holmium nickel germanide HoNiGe₂ (Cmcm) by r2SCAN meta-GGA -> formation energy -0.74 eV per atom